Simulation summary

crystal	space group	case	method	remark	result
Ba3Pt2Zn2As4	P-3m1	neutral Ba vacancy, Ba-rich	r2SCAN meta-GGA	-	E_f 4.32 eV
Ag16Hg7Ge8NbS32	P1, No. 1	-	r2SCAN meta-GGA	-	crystal density 5.40 g/cc; E_compound − E_competing phases 39 meV per atom; E_coh per atom 3.13 eV per atom
ZrRh2Si2	I4/mmm	-	r2SCAN meta-GGA	-	volume per atom 15.2 A^3/atom
Sc15In16ZrS48	P1, No. 1	-	r2SCAN+rVV10	-	maximum local magnetic moment 0.34 μ_B; saturation magnetization 0.00 T; min(E_non-FM) − EFM -1 meV per magnetic atom
LiPd2Sb2	C2/m	-	r2SCAN meta-GGA	-	theoretical bandgap 0.00 eV
Cd3Te2S	Imm2, No. 44	neutral V_{Cd}	r2SCAN+rVV10	-	ΔM_tot per vacancy 0.00 μ_B
Sr4Hf3O10	I4/mmm	(001) surface	r2SCAN+rVV10	-	EA (semi-local DFT) 0.51 eV; ionisation potential from a semi-local functional 4.81 eV
Ca2Pd2Sb(120) surface	Fdd2, No. 43	-	r2SCAN meta-GGA	-	surface energy per unit area 0.83 J m-2
Sc5Se2(31-1) surface	C2/c, No. 15	-	r2SCAN meta-GGA	-	surface energy per unit area 1.12 J m-2
Ni8ScB15O32	P1	-	r2SCAN+U	-	crystal density 4.44 g/cc; E_compound − E_competing phases 68 meV per atom
CuZn2AlO4	I-42m	-	HSE06 hybrid DFT	-	theoretical minimum direct band gap 1.34 eV
GaBF4	I-42m	(114) surface	r2SCAN meta-GGA	-	surface energy per unit area 0.11 J m-2
K2NiF4-type rubidium tetrafluoromanganate(II)	-	-	r2SCAN+U+rVV10	-	shear modulus G 20 GPa; Young's modulus E 52 GPa
AuAl31O48	R3, No. 146	-	PBE0	-	formation energy -3.03 eV per atom
Nd2CuTe4	P21	-	r2SCAN+rVV10	-	bulk modulus 54 GPa
CsCl-type ScPd	-	-	r2SCAN meta-GGA	-	shear modulus G 40 GPa; Young's modulus E 109 GPa
Sc3SbTe2	R3m, No. 160	treated as non-magnetic	r2SCAN+rVV10	-	volume per atom 25.4 A^3/atom
BaNiAl4	Pmma, No. 51	-	r2SCAN meta-GGA	-	formation energy -0.41 eV per atom
Er2MgTe4	Fd-3m, No. 227	-	r2SCAN+rVV10	4f moments left out	net spin moment 0.00 μB/atom
wurtzite indium phosphide	P6_3mc, No. 186	Mn_{i}	r2SCAN+rVV10	-	relaxation volume of one Mn interstitial 19.0 Å3; net cell magnetic moment change ΔM for one added Mn atom 3.62 μ_B
VNi7Si16	Fm-3m	(111) surface	r2SCAN meta-GGA	-	surface energy per unit area 1.21 J m-2
BaTm2O4	Cmcm	Zn on Tm's site	r2SCAN, against HSE06's band edges	4f levels left out	acceptor CTL w.r.t. VBM 1.16 eV; distance of the deepest charge transition level from the closer band edge 1.16 eV
FeOCl-type zirconium nitride iodide	-	-	HSE06 hybrid DFT	-	theoretical minimum direct band gap 2.19 eV
TiW3(110) surface	Fm-3m, No. 225	-	the study of adsorption in HSE06+D4 (starting from r2SCAN's structures)	-	H adsorption energy (HSE06+D4) -1.27 eV